Computed values

Task: estimate the ωB97M-V//ωB97X-D3(BJ) result for gaseous IrI4⁻ (anion of: iridium tetraiodide) (remark: a ground state's spin is unsure).
Answer: spin multiplicity of the ground state 3

Q: What does ωB97M-V//ωB97X-D3(BJ) give for gaseous ZrMeCl⁻ (anion of: chloro(methyl)zirconium)?
A: The spin multiplicity of the ground state is 2.

Q: What does ωB97M-V//ωB97X-D3(BJ) give for gaseous CH2CH2SH?
A: The ground-state spin multiplicity is 2.

Q: What does ωB97M-V//ωB97X-D3(BJ) give for gaseous ZrHCl2⁻ (anion of: dichlorohydridozirconium) (remark: a ground state's spin is unsure)?
A: The spin multiplicity of the ground state is 3.

Task: estimate the ωB97M-V//ωB97X-D3(BJ) result for gaseous NiS⁺ (cation of: nickel monosulfide).
Answer: spin multiplicity of the ground state 4

Q: What does ωB97M-V//ωB97X-D3(BJ) give for gaseous Fe(dmbd)(CO)2 (name: dicarbonyl(2,3-dimethylbutadiene)iron) (remark: a ground state's spin is unsure)?
A: The spin multiplicity of the ground state is 3.

Q: What does ωB97M-V//ωB97X-D3(BJ) give for gaseous Ta(NtBu)Br2⁻ (anion of: dibromo(tert-butylimido)tantalum) (remark: a ground state's spin is unsure; spin-contaminated)?
A: The spin multiplicity of the ground state is 1.

Task: estimate the ωB97M-V//ωB97X-D3(BJ) result for gaseous Rh(acac)(C2H4)⁻ (anion of: (acetylacetonato)(ethylene)rhodium).
Answer: spin multiplicity of the ground state 2

Q: What does ωB97M-V//ωB97X-D3(BJ) give for gaseous BHCl⁻ (anion of: chlorohydridoboron)?
A: The spin multiplicity of the ground state is 1.

Task: estimate the ωB97M-V//PBE0-D3(BJ) result for gaseous TiH.
Answer: ground-state spin multiplicity 4

Task: estimate the ωB97M-V//ωB97X-D3(BJ) result for gaseous Zr(NEtMe)⁺ (rearranged, cation of: (ethylmethylamido)zirconium).
Answer: spin multiplicity of the ground state 3

Q: What does ωB97M-V//ωB97X-D3(BJ) give for gaseous WClBr3 (name: tribromochlorotungsten)?
A: The spin multiplicity of the ground state is 3.